| Compound | Space group | Case | Functional | Meta-GGA (r2SCAN) adsorption energy for *S [eV] |
|---|---|---|---|---|
| CoPd2Te2 (010) surface | #72 | slab: large | r2SCAN | 1.014 |
| Ba3Ag4Sn4 (001) surface | #71 | - | r2SCAN | -2.39 |
| CeNi2Cu2Al (110) surface | #65 | slab: large | r2SCAN | -3.06 |
| Ba2Pd12Ge7 (0001) surface | #174 | slab: large | r2SCAN | -1.744 |